First-principles data

When the reaction Al(CH3)2* + NiCl2* → Al(CH3)2Cl* + NiCl* on Al-terminated Ni2Al3(10-11) is calculated with RPBE//rev-vdW-DF2 (remark: the saddle is only one stage's, and another may be higher; DFT didn't follow the whole path), the activation barrier with respect to the separately adsorbed reactants is 0.32 eV.
We ran r²SCAN+rVV10//rev-vdW-DF2 on the reaction Rh(EtCp)(cod)* + O* → Rh(cod)* + cyclo[C(CH2CH3)(O)CHCHCHCH]* on Rh(111) precovered with 7.6 O per nm² (1.57 nm² cell, cod: 1,5-cyclooctadiene) (remark: the same calculation in rev-vdW-DF2 missed its lab check on clean surfaces' barriers; includes a transfer of charge that depends on the cell, and is probably overstated; the layer has a lower arrangement that the search missed; the barrier may be too high, as the path starts above the reactants' lowest state; the layer rearranges into a higher form than its reference, and a lower one may exist; the search may have missed a lower arrangement of the layer; the barrier may be too low, as DFT didn't follow the whole path; a lower path may have been missed; DFT didn't follow the whole path; the slab's lower magnetic state isn't used) and found that its activation barrier with respect to the separately adsorbed reactants is 2.39 eV.
When the reaction Ru(cymene)(tmm)* + O* → Ru(cyclo[C(CH(CH3)2)CHCHC(CH2)CHCH])(tmm)* + OH* on Ru(0001) precovered with 5.0 O per nm² (1.59 nm² cell, cymene: p-cymene, tmm: trimethylenemethane) is calculated with RPBE//rev-vdW-DF2, the activation barrier with respect to the separately adsorbed reactants is 1.19 eV.
When HCOOH* + Cl* → HCOO* + HCl* on Mo(321) predosed to 7.2 Cl per nm² (simulation cell of 1.11 nm² in the surface plane) is calculated with optB88-vdW//rev-vdW-DF2 (remark: the same calculation in rev-vdW-DF2 missed its lab check on clean surfaces' barriers; the layer rearranges into a higher form than its reference, and a lower one may exist; the barrier may be too high, as the path starts above the reactants' lowest state), the activation barrier with respect to the separately adsorbed reactants is 1.74 eV.
When TiF$_4$* + SiCl$_3$* → TiF$_3$* + SiCl$_3$F* on the Si/Ti-terminated C54-TiSi$_2$(131) surface, Miller indices referred to axes a < b < c is calculated with optB88-vdW//rev-vdW-DF2 (remark: the same calculation in rev-vdW-DF2 missed its lab check; further bonds break past the saddle), the activation barrier with respect to the separately adsorbed reactants is 1.35 eV.
When the reaction Zr(CH3CH(CH2)CH3)Cl3* + H* → ZrCl3* + CH3CH(CH3)CH3* on Al-terminated D023-ZrAl3(110) is calculated with r²SCAN+rVV10//rev-vdW-DF2 (remark: the same calculation in rev-vdW-DF2 missed its lab check), the activation barrier with respect to the separately adsorbed reactants is 0.80 eV.
We ran rev-vdW-DF2 on the reaction Ir(MeCp)(chd)* + H* → Ir(chd)* + MeCpH* on Ir(211) precovered with 5.5 H per nm² (1.82 nm² cell, MeCpH: 1-methylcyclopentadiene, chd: 1,3-cyclohexadiene) (remark: this method missed its lab check on clean surfaces' barriers; an adsorbate's ring lies on the surface, and has nearly left its metal; the barrier may be too low, as DFT didn't follow the whole path; a lower path may have been missed) and found that its activation barrier with respect to the separately adsorbed reactants is 0.64 eV.